DFT results

Within r2SCAN meta-GGA, the (010) Y3Zn3Al2 surface (Cmcm) is found to have a non-dissociative CH4 adsorption energy with the r2SCAN functional of -0.23 eV. Within r2SCAN meta-GGA, the (211) surface of LaPt3Se4 (Pm-3n) is found to have a non-dissociative CH4 adsorption energy with the r2SCAN functional of -0.29 eV. the (100) Nd3Au3Sb4 surface (I-43d) was studied in r2SCAN meta-GGA, where its non-dissociative CH4 adsorption energy with the r2SCAN functional equals -0.32 eV. Within r2SCAN meta-GGA, the (01-11) Ag2CrO2 surface (P-3m1) is found to have a non-dissociative CH4 adsorption energy with the r2SCAN functional of -0.14 eV. the (010) EuCuGa2 surface (Cmcm) was studied in r2SCAN meta-GGA, where its non-dissociative CH4 adsorption energy with the r2SCAN functional equals -0.19 eV. Within r2SCAN meta-GGA, the (10-10) Sc6CoTe2 surface (P-62m) is found to have a non-dissociative CH4 adsorption energy with the r2SCAN functional of -0.13 eV. Within r2SCAN meta-GGA, the (0001) Ba8Nb7O24 surface (P3m1) is found to have a non-dissociative CH4 adsorption energy with the r2SCAN functional of -0.15 eV. the (110) La3AuCl3 surface (I4_132) was studied in r2SCAN meta-GGA, where its non-dissociative CH4 adsorption energy with the r2SCAN functional equals -0.19 eV. Within r2SCAN meta-GGA, the (100) face of niobium(II) oxide (NbO) (Pm-3m) is found to have a non-dissociative CH4 adsorption energy with the r2SCAN functional of -0.06 eV. the (112) Ti3Ga4 surface (I4/mmm) was studied in r2SCAN meta-GGA, where its non-dissociative CH4 adsorption energy with the r2SCAN functional equals -0.21 eV. The (100) surface of Y2Ru (I4/mcm) was studied in r2SCAN meta-GGA, where its non-dissociative CH4 adsorption energy with the r2SCAN functional equals -0.08 eV.